First-principles data

formula & symmetry & case & method & remark & formation energy [eV per atom] \\
\hline
P₂Sr & #14 & - & vdW-DF3-opt2 & doubtful: it includes the strain energy of another functional's geometry & -0.86 \\
Ag₂CoCu₃Ni₆Sn₄ & #8 & - & GGA-PBEsol & - & -0.03 \\
Pd₂Ta₃ & #139 & - & PET-MAD-S 1.6 (machine-learned potential) & - & -0.28 \\
NbSc₂Si₂ & #127 & - & r²SCAN & - & -0.72 \\
CuGaPt₄ & #12 & - & r²SCAN & - & -0.36 \\
Cu₂HgS₂Se₂Sn & #1 & - & LDA & doubtful: it includes the strain energy of another functional's geometry & -0.31 \\
NbV₂W₉ & #71 & - & OFR2 & doubtful: it includes the strain energy of another functional's geometry & -0.08 \\
Ga₃RuSr₂ & #194 & - & PET-OMAD-S (machine-learned potential) & - & -0.37 \\
C₂Sc₂V & #15 & - & r²SCAN & - & -0.71 \\
Co₂Fe₆Mn₆Ni & #8 & - & GGA-PBEsol & - & 0.02 \\
LaNi₈Sr₃ & #160 & - & r²SCAN & - & 0.00 \\
Fe₄Hf₅Mo & #123 & - & PET-OMat-S (machine-learned potential) & - & -0.25 \\
Bi₂Hf₄PSb & #164 & - & GGA-PBEsol & - & -0.58 \\
As₄P₄Sc₃Y₅ & #12 & - & optPBE-vdW & - & -1.58 \\
Al₂As₃Ga & #36 & - & LAK & doubtful: it includes the strain energy of another functional's geometry & -0.54 \\
AuCaLaPd & #216 & - & r2SCAN+SOC & - & -0.81 \\
Ru₆Ta₂Ti₃W & #71 & - & optB88-vdW & doubtful: it includes the strain energy of another functional's geometry & -0.47 \\
PtSe₅Ta & #63 & ultrathin sheet, 1L nanosheet & MS-B86bl & doubtful: it includes the strain energy of another functional's geometry & -0.50 \\
Au₂CuPd₂ & #12 & - & r²SCAN & - & -0.11 \\
AlIn₇P₈ & #42 & - & LDA & - & -0.27 \\
Ni₂PdPtSi₂ & #11 & - & MACE-MPA-0 (machine-learned potential) & - & -0.64 \\
SiTaZr & #139 & - & GGA-PBEsol & - & -0.76 \\
Cd5STeSe3 & Pm & - & r²SCAN & - & -0.70 \\
GeIr₂La & #141 & - & optB88-vdW & doubtful: it includes the strain energy of another functional's geometry & -0.69 \\